Simulation summary

GaCrTiC (space group P-6m2)
functional: r²SCAN
saturation magnetization: 0.40 T
electron spin polarisation at εF: -6 %